Formula, Symmetry, System, Method, Remark, A_iso(¹³C) [MHz], b(¹³C) (where A∥ = a + 2b) [MHz]
4H-SiC, P63mc, "S on C's site next to S on C's site, 4H polytype, charge +1, spin 1/2, on the hexagonal site of C and the quasi-cubic site of C, about Cs symmetry, nucleus: C with 4 Si at 1.84 to 1.89 Å, 1.86 Å from the atom with the most spin, mean of 2 alike", r2SCAN on HSE06 geometries, in a test radical the isotropic part was over 25% off the all-electron value, 29.6, 1.53